Computed values

Compound; Space group; Case; Theory; Remark; Result
WSi2; I4/mmm; free-standing 1.95 nm thick (001) film, 15 atomic layers, both faces Si-terminated and cut 1.29 Å above the next W layer, 300 K, current along [010]; r²SCAN; not checked against measurements; "ballistic conductance per width 5.73 G₀/nm; ballistic conductance per cross-sectional area 0.227 ×10¹⁵ S/m²; ratio to the bulk's ballistic conductance per area 1.77; ratio to the bulk's conductivity (at the same constant relaxation time) 1.37"
MoP; P-6m2; free-standing 0.49 nm thick (11-20) film, 3 atomic layers, 300 K, current along [0001]; PBEsol + non-self-consistent spin-orbit coupling on rescaled r²SCAN geometries; not checked against measurements; "ballistic conductance per width 1.90 G₀/nm; ballistic conductance per cross-sectional area 0.305 ×10¹⁵ S/m²; ratio to the bulk's ballistic conductance per area 0.402; ratio to the bulk's conductivity (at the same constant relaxation time) 0.265"
columbium (Nb); Im-3m; freestanding 1.16-nm-thick (100)-oriented thin film, 7 atomic layers, 300 K, current along [001]; r²SCAN; not checked against measurements; "ballistic conductance per width (Fermi level shifted by -0.2 eV) 18.8 G₀/nm; ballistic conductance per width (Fermi level shifted by -0.1 eV) 19.2 G₀/nm; ballistic conductance per width (Fermi level shifted by +0.1 eV) 14.8 G₀/nm; ballistic conductance per width (Fermi level shifted by +0.2 eV) 14.0 G₀/nm"
cobalt monoaluminide (CoAl); Pm-3m; freestanding 0.42-nm-thick (100)-oriented thin film, 3 atomic layers, both faces Al-terminated, 300 K, current along [011]; PBEsol; not checked against measurements; "ballistic conductance per width 4.75 G₀/nm; ballistic conductance per cross-sectional area 0.870 ×10¹⁵ S/m²; ratio to the bulk's ballistic conductance per area 1.99; ratio to the bulk's conductivity (at the same constant relaxation time) 2.06; share of the ballistic conductance in the majority spin channel 64 %"